Calculated properties

When (111) cleavage of CuPd (#221) (cleaved between atomic layers 0.86 Å apart, one surface Cu-terminated and the other Pd-terminated) is calculated with DFT (r2SCAN) (remark: not checked against measurements), the relaxed W$_{sep}$ (1×1 cell, total for the two surfaces) is 3.80 J m⁻², the rigid W$_{sep}$ (both faces together, unrelaxed) is 3.97 J m⁻², the critical cleavage stress σ$_c$ for rigid separation is 22.8 GPa, the opening δ at σ$_{max}$ is 0.6 Å and the rigid decohesion energy per bond crossing the cleavage plane is 0.32 eV. We ran r2SCAN on r2SCAN+rVV10 geometries on a surface N atom (bonded to Si, and to C of the adsorbate; 1.3 Å above the adsorbate-free surface's top heavy atom) beside reacted CF4 (split into CF2 (on N) and 2 × F (on Si)) on clean β-Si$_3$N$_4$(0001) surface (surface concentration Γ = 0.67 nm⁻²) (remark: the surface is metastable, as it has a lower form; other products may be lower) and found that its Bader charge on N in the ground state is -1.71 e and its Bader charge of N with the core hole (hole charge included) is -1.34 e. We ran ωB97M-V/SMD//B3LYP-D4 with 12 explicit outer waters on the aqueous equilibrium [TiO(C2H4NO2)(OH)3(H2O)]²⁻ + C2H5NO2 ⇌ [TiO(C2H4NO2)2(OH)2]²⁻ + 2 H2O (ligand, in any protonation state: glycinate) (remark: not checked against measurements, and ωB97M-V/SMD's mean absolute error on binding constants is 2.5 log units) and found that its log K value for the reaction at 25 °C is 5.4 and its Δ$_r$G° at 25 °C is -31.1 kJ mol⁻¹. We ran transition-state theory with Eckart tunneling on PBE0-D3(BJ)//ωB97X-D3(BJ) on the gas-phase ligand exchange Ti(N(CH3)2)2Cl2 + Si2H6 → TiH(N(CH3)2)Cl2 + CH3N(CH3)SiH2SiH3 (remark: not checked against measurements) and found that its log10 of the high-pressure-limit rate constant (cm³ molecule⁻¹ s⁻¹) at 100 °C is -22.5, its log10 of the high-pressure-limit rate constant (cm³ molecule⁻¹ s⁻¹) at 200 °C is -21.1, its log10 of the high-pressure-limit rate constant (cm³ molecule⁻¹ s⁻¹) at 300 °C is -20.2 and its log10 of the high-pressure-limit rate constant (cm³ molecule⁻¹ s⁻¹) at 400 °C is -19.5. When Fe on Si's site in 3C-SiC (F-43m) (charge -1, 5 unpaired electrons) is calculated with r2SCAN + T-matrix (remark: not checked against measurements; the defect's scattering is probably a little low; a charged defect's resonance can depend on the cell's size; leaves out scattering by the defect's spin or reorientation), the lowest resonance frequency in phonon scattering from the phase shifts, including broad resonances is 6.5 THz. When an O atom (bonded to 1 Si at 1.58 Å and 1 Hf at 2.07 Å with an angle of 97°; 4.7 Å from the defect's centre; 0.5 Å into the amorphous SiO2 from the interface) at an O vacancy (charge 0; 3.0 Å into the orthorhombic Hf0.5Zr0.5O2 from the interface) in a stack of orthorhombic Hf0.5Zr0.5O2(100) on amorphous SiO2 is calculated with PBEsol ΔSCF on HSE06 geometries (remark: atoms' shifts narrowly missed their lab check; one small model of the interface; the alloy is an ordered stand-in; includes this model's interface dipole), the chemical shift of the O 1s line relative to its mean in defect-free orthorhombic Hf$_{0.5}$Zr$_{0.5}$O$_2$ is -0.15 eV, the O 1s initial-state shift relative to the mean line in orthorhombic-phase Hf$_{0.5}$Zr$_{0.5}$O$_2$ without the defect is -0.90 eV and the final-state binding-energy shift ΔE$_{final}$ of O 1s w.r.t. the interior average of defect-free o-phase Hf$_{0.5}$Zr$_{0.5}$O$_2$ is 0.75 eV. We ran DFT (r2SCAN) on Sc on Hf's site next to Sc on Hf's site in monoclinic HfO2 (P21/c) (in its lowest form at each charge) (remark: the pair may not be bound; not checked against measurements) and found that its lowest diagonal component of the elastic dipole tensor in its principal axes, for charge state -2 and a Fermi level at the valence band edge (positive if it swells the crystal) is -1.4 eV, its middle eigenvalue of the elastic dipole tensor, charge state -2, E$_F$ at the valence band maximum (positive for lattice expansion) is -0.2 eV and its highest principal component of the elastic dipole tensor, P$_{max}$ (charge state -2, Fermi level at the valence band maximum, positive for expansion of the host) is 8.2 eV. When yttrium and phosphorus co-doped tetragonal-phase Hf$_{0.5}$Zr$_{0.5}$O$_2$ (P42/nmc), at 3.12% and 3.12% of cation sites, respectively (zero pressure, one Hf$_{15}$Zr$_{15}$YPO$_{64}$ SQS) is calculated with DFT-PBEsol (remark: not checked against measurements), the average high-frequency dielectric constant ε$_∞$ is 5.27. We ran hybrid DFT (HSE06) on B on Ga's site next to Li on Ga's site in wurtzite GaN (P63mc) (net spin 1 μB at charge +1 and 0 μB at charge 0, in a metastable form at charge 0) (remark: the same atoms are lower as another defect; such barriers missed their lab check, and real ones can be far lower) and found that its classical barrier for electron capture at charge state +1 (configuration-coordinate diagram) is 0.12 eV, its Marcus electron-capture barrier, q = +1 is 0.06 eV and its E$_b$ (Marcus), hole capture, q = 0 is 0.02 eV. We ran LAK on r2SCAN geometries on InP (F-43m) with Hg on 1.56% of the In sites (3.1×10²⁰ cm⁻³) (periodic array of neutral dopants, at the undoped r2SCAN+rVV10 lattice, no spin-orbit coupling) (remark: the same calculation in HSE06 missed its lab check) and found that its shift of the absorption edge to higher energy is 0.125 eV, its optical effective mass of holes m*$_{opt}$ is 0.591 mₑ and its unscreened plasma energy ħω_p is 0.846 eV. We ran B3LYP-D4/C-PCM on the second transition state in the aqueous cleavage of the Sn-O bond of Sn(CH3)(OH)2-OSn(OH)2CH3 (a cluster model of a tin-oxo resist) by two HF (3 further explicit waters, etchant at 1 mol/L, its parts already together, a path on which the metal first binds the new group; at this point: Sn-F forms and H transfer) and found that its Sn-O bond distance (bond to the leaving group) is 2.175 Å, its absolute value of the imaginary frequency is 79 cm⁻¹, its d(Sn–F) of the forming bond is 2.765 Å and its entering group–reaction centre–leaving group angle is 74 deg. When the reaction GaCl3(g) → GaCl2* + Cl* (dissociative adsorption; GaCl2 goes to the P atom and Cl to the In atom) at two bonded surface atoms (bare In and bare P) on clean InP(111)A-2×2 (1.80 nm² cell) is calculated with RPBE//r2SCAN+rVV10 (remark: r2SCAN+rVV10 missed its lab check on barriers; other bonds change too), the activation energy for the back reaction is 1.02 eV. When aqueous Si-O scission with OH⁻ as the etching species (SiF$_3$-OSi(OH)$_3$ cluster for SiO$_2$) (4 added explicit waters, c(etchant) = 1 mol/L, along the associative path) is calculated with r2SCAN-D4/SMD//B3LYP-D4 (remark: this method missed its lab check; the change with temperature is unreliable), the log10(k$_{Eyring}$/s⁻¹) per bond at 80 °C with 1 mol/L etchant is 4.1. When a surface Y atom (bonded to 6 O, and to Cl of the adsorbate; 0.9 Å below the adsorbate-free surface's top heavy atom) beside reacted MoO2Cl2 (split into ClMoO2 (on O and Y) and Cl (on Y)) on hydroxylated bixbyite Y$_2$O$_3$(111) surface with 3.1 bridging OH groups per nm² (surface concentration Γ = 0.52 nm⁻²) is calculated with HSE06 ΔSCF on r2SCAN+rVV10 geometries (remark: its lab check passed, but had no case like this; other products may be lower; less sure for a transition metal in a compound), the Y 3d5/2 relative binding energy (substrate line set to zero) is 0.56 eV. We ran DFT (r2SCAN) on a Zn atom (bonded to 4 O; 2.67 Å from the defect) at an O vacancy (charge +2; the missing O was bonded to 1 In and 3 Zn; nearest metals Zn at 2.4 Å, In at 2.4 Å, Zn at 2.5 Å, Zn at 2.7 Å and Zn at 2.9 Å) in amorphous InZnO_x (In/Zn = 1/3) (remark: such values missed their lab check; a learned potential made the glass) and found that its ⁶⁷Zn quadrupole coupling constant (C_Q) is 24.4 MHz and its η$_Q$ is 0.32. When the reaction NiCp(NO)* → Ni(NO)* + (Cp)* on Al/Ni-terminated NiAl(110) precovered with 2.1 CH3CH(CH2)CH3 per nm² (slab area 0.94 × 10⁻¹⁴ cm² per cell) is calculated with RPBE//rev-vdW-DF2 (remark: a lower path may have been missed; DFT didn't follow the whole path), the E$_a$ from the adsorbed reactant is 2.70 eV and the apparent activation energy relative to the gas-phase reactant is 2.44 eV.